First-principles data

In4AlAs5 (R3m) by DFT-r2SCAN -> calculated band gap 0.42 eV